Computed values

| compound | symmetry | case | functional | remark | result |
|---|---|---|---|---|---|
| aqueous species Mg(NH₃)(H₂O)₅²⁺ | - | singlet octahedral complex | ωB97M-V/SMD//B3LYP-D4 with no outer waters | - | IAO charge on Mg 1.66 e; intrinsic atomic orbital charge on the ammonia ligand 0.07 e; average H2O ligand charge (IAO) 0.05 e; maximum hydrogen IAO charge 0.435 e |
| GaAs (gallium(III) arsenide) | - | As_Ga–N_As complex, charge 0, atom: As with 3 As at 2.49 Å and 1 N at 3.00 Å, part of the defect | PBEsol ΔSCF on r2SCAN geometries | such values missed their lab check; one k-point can split like atoms by about 0.3 eV; less sure, as charge may have moved towards the hole | ΔBE(As 3d) vs. defect-free bulk 0.87 eV |
| Si(110) surface with H termination | - | reaction GaCl3(g) + H* → GaCl2* + HCl(g) (exchange with a surface group; the two bonds swap partners) at a surface Si atom, periodic surface cell, 1.25 nm² | transition-state theory on ωB97M-V//r2SCAN+rVV10 with a CCSD(T) cluster correction | not checked against measurements; a higher saddle may lie on the way; other bonds change too | log10 of the gas-surface reaction rate in s⁻¹ per free site at a reactant gas pressure of 1 Torr and 400 °C -7.0; log10 of the gas-surface reaction rate in s⁻¹ per free site at a reactant gas pressure of 1 Torr and 600 °C -4.9; log10 of the gas-surface reaction rate in s⁻¹ per free site at a reactant gas pressure of 1 Torr and 800 °C -3.5; log10 of the gas-surface reaction rate in s⁻¹ per free site at a reactant gas pressure of 1 Torr and 1000 °C -2.5; log₁₀ of the first-order rate constant for reaction from the adsorbed state, in s⁻¹, at 400 °C 0.3; log₁₀ of the first-order rate constant for reaction from the adsorbed state, in s⁻¹, at 600 °C 3.2 |
| gas-phase electron–SnF₃ collision process yielding the SnF₂⁺ fragment ion, a neutral F atom and 2 free electrons | - | - | r2SCAN-D4//ωB97X-D3(BJ) | not checked against measurements | 0 K thermochemical threshold energy 13.67 eV |
| clean rutile TiO₂(110) | - | surface Ti atom (bonded to 5 O, and to Cl of the adsorbate; 1.4 Å below the adsorbate-free surface's top heavy atom; one of 2 alike) beside the adsorbed product of the step MoO2Cl2 → MoO2Cl* + Cl*, at a coverage of 0.87/nm² | r2SCAN ΔSCF on r2SCAN+rVV10 geometries | its lab check passed, but had no case like this; the product may have lower forms; less sure for a transition metal in a compound | ΔBE_initial(Ti 2p3/2) vs. substrate peak 0.09 eV |
| SiMe4 adsorbed on bare Cu(111) | - | molecular adsorbate, areal density 1.14 nm⁻² | vdW-DF2 | the same calculation in r2SCAN+rVV10 missed its lab check | adsorption energy E_ads (negative = exothermic) -0.35 eV |
| Mo(110), with half a layer of O in threefold hollows (2×1), after adsorbing 3.6 F per nm² | - | reaction HF(g) → F(surface) + 1/2 H2(g), 1.12 nm² cell | RPBE//r2SCAN+rVV10 | r2SCAN+rVV10 missed its lab check | avg. reaction energy, zero to current coverage -0.65 eV |
| gaseous GeH(OMe)3⁻ | - | doublet, anion of: trimethoxygermane | ωB97X-D3(BJ) | the ion is at best metastable | stockholder (Hirshfeld) charge on Ge 0.27 e; Hirshfeld charge of the monatomic H ligand on the Ge center -0.11 e; lowest Hirshfeld charge on a single methoxo ligand -0.41 e; max. Hirshfeld charge per OMe ligand -0.34 e; unpaired spin population on germanium from Hirshfeld analysis 0.55; net Hirshfeld spin population at the lone H ligand of the central Ge 0.03 |
| gaseous AlF2(NH2) | - | name: amidodifluoroaluminium | ωB97M-V without VV10//ωB97X-D3(BJ) | - | permanent dipole moment (PDM) 2.50 D |
| the aqueous oxidation of the Si-Si bond of SiH2(OH)-Si(GeH3)3 (a cluster model of SiGe) by HO2⁻ | - | 3 further explicit waters, etchant at 1 mol/L, multistep oxidation | ωB97M-V/SMD//B3LYP-D4 | this method missed its lab check | electronic energy of the entrance-channel complex relative to the separated-reactant asymptote -74.3 kJ/mol; electronic energy ΔE of the first TS (formation of the silicon-oxygen bond) with the isolated reactants as zero -50.3 kJ/mol; electronic energy of the intermediate adduct with respect to the isolated reactants -79.1 kJ/mol; electronic energy of the second transition state relative to the separated reactants (Si-O forms, Si-Si breaks, O-O breaks and H transfer) -53.0 kJ/mol; electronic energy of the post-reaction complex with respect to the separated reactants -581.0 kJ/mol |
| hexagonal VN (vanadium mononitride) | P-6m2 | neutral Vac_N, with pure nitrogen as the reservoir for the removed atom | r2SCAN+rVV10 on rescaled r2SCAN geometries | not checked against measurements | formation energy 4.07 eV |
| bare TiN (100) substrate | - | surface Ti atom (bonded to 5 N, and to N of the adsorbate; 0.1 Å below the adsorbate-free surface's top heavy atom) beside intact adsorbed imidazole, at a coverage of 0.86/nm² | r2SCAN+rVV10 | - | minimum Ti–N bond length 2.09 Å; Ti-N bond length (max) 2.13 Å; d(Ti–N_ads) 2.25 Å |